crystal	symmetry	case	theory	remark	result
Al8CaMg3	P3m1, no. 156	neutral point defect v_Al (site 3 of 4), 36-atom cell	SCAN+rVV10	-	average DOS within approximately ±0.4 eV of the Fermi level 0.428 states/eV per atom
GaIr2Ni4Si	P-4m2, no. 115	point defect Co_Si, 1 in 4	r2SCAN	-	average DOS within approximately ±0.4 eV of the Fermi level 0.715 states/eV per atom; spin polarisation of the electronic states near the Fermi level -48.28 %; total spin moment ms of the cell 14.39 μB; largest local magnetic moment (spin contribution) 2.091 μB
FeNiVZn3	I4/mmm, no. 139	-	LDA	doubtful	average DOS within approximately ±0.4 eV of the Fermi level 0.913 states/eV per atom; spin polarisation of the electronic states near the Fermi level -39.26 %; largest local magnetic moment (spin contribution) 2.212 μB
Ga5Ta6	P63/mmc, no. 194	-	optPBE-vdW	-	average DOS within approximately ±0.4 eV of the Fermi level 0.444 states/eV per atom
B4C4La	P-6m2, no. 187	-	r2SCAN	-	average DOS within approximately ±0.4 eV of the Fermi level 0.326 states/eV per atom
AlBiLa6	P4/mmm, no. 123	-	r2SCAN+SOC	-	average DOS within approximately ±0.4 eV of the Fermi level 1.176 states/eV per atom
Cu14ZnIn	P4/mmm	neutral H interstitial, 32-atom cell	r2SCAN	-	average DOS within approximately ±0.4 eV of the Fermi level 0.273 states/eV per atom
AgCoRu6	P4/mmm, no. 123	-	HSE06	-	average DOS within approximately ±0.4 eV of the Fermi level 0.867 states/eV per atom